Simulation summary

| Compound | Symmetry | Functional | Result |
|---|---|---|---|
| K2Sc2UTe6 | C2/m | r2SCAN+rVV10 | electric field gradient (EFG) Vzz at potassium nuclei -1.05 ×10²¹ V/m²; asymmetry parameter η of the K EFG tensor 0.16; absolute value of eQV_zz/h at the potassium nucleus 1.53 MHz; max. NQR freq. (K) 0.769 MHz; electric field gradient (EFG) Vzz at scandium nuclei -0.35 ×10²¹ V/m²; asymmetry parameter η of the Sc EFG tensor 0.03 |
| La3AgGa3Ge2 | P-62m | DFT-r2SCAN | orbital-resolved DOS at EF for La 5d (eV⁻¹ per La atom) 0.66; orbital-resolved DOS at EF for La 4f (eV⁻¹ per La atom) 0.082; orbital-resolved DOS at EF for Ag 4d (eV⁻¹ per Ag atom) 0.14; orbital-resolved DOS at EF for Ga 4s (eV⁻¹ per Ga atom) 0.091; orbital-resolved DOS at EF for Ga 4p (eV⁻¹ per Ga atom) 0.27; orbital-resolved DOS at EF for Ge 4s (eV⁻¹ per Ge atom) 0.023 |
| K₃Cd₂PdF₉ | P-3m1 | DFT-r2SCAN | average net Bader charge per K atom 0.92 e; average net Bader charge per Cd atom 1.50 e; average net Bader charge per Pd atom 1.30 e; average net Bader charge per F atom -0.78 e |
| Ag₅AuTe₆ | C2/m | r2SCAN+rVV10 | ħω_p (intraband, unscreened) 5.21 eV; lowest bare plasma energy over all polarisations 4.13 eV; lowest bulk plasmon energy 2.45 eV; photon-energy span of the clear window above the plasmon 0.00 eV; localized surface plasmon resonance quality factor −ε1/ε2 at 633 nm 2.5; solar absorptivity of the opaque material 29 % |
| YMgNi₂Ge₂ | P-3m1 | DFT-r2SCAN | absolute value of eQV_zz/h at the germanium nucleus 30.8 MHz; max. NQR freq. (Ge) 5.13 MHz |
| Ti₇In₃ | C2/m | DFT-r2SCAN | single-crystal elastic constant C11 187 GPa; single-crystal elastic constant C12 88.3 GPa; single-crystal elastic constant C13 37.4 GPa; single-crystal elastic constant C22 132 GPa; single-crystal elastic constant C23 85.1 GPa; single-crystal elastic constant C33 183 GPa |
| C₁₅H₈OCl₄ | P1 | r2SCAN+rVV10 | number of 2p electrons per carbon atom in filled states 2.7; band center ε_2p − E_VBM of occupied C states -5.02 eV; number of 1s electrons per hydrogen atom in filled states 0.7; band center ε_1s − E_VBM of occupied H states -5.83 eV; number of 2p electrons per oxygen atom in filled states 4.6; band center ε_2p − E_VBM of occupied O states -3.23 eV |
| Ag2MnInS4 | I-4 | DFT-r2SCAN | density of states at the Fermi level 0.44 per eV per atom |
| CsNaSnI₆ | P312 | r2SCAN+rVV10 | mean Cs Bader volume 41.0 Å3; mean Na Bader volume 9.8 Å3; mean Sn Bader volume 18.0 Å3; mean I Bader volume 53.8 Å3 |
| CoMnO₄ | C2/c | r2SCAN+U | a-axis electron effective mass 2.1 mₑ; electron m* (∥ b) 2.2 mₑ |
| CaGaP | Pnma | DFT-r2SCAN | plasma frequency ωp 1.00 eV; Fermi velocity vF (rms) 4.20 ×10⁵ m/s; ρ·λ 224 ×10⁻¹⁶ Ω m²; smallest intraband plasma frequency 0.76 eV; maximum Drude plasma frequency 1.36 eV; resistivity scaling figure of merit ρλ for the best axis 131 ×10⁻¹⁶ Ω m² |
| V2Au3 | P4/nmm | DFT-r2SCAN | ρ × λ (worst axis) 416 ×10⁻¹⁶ Ω m² |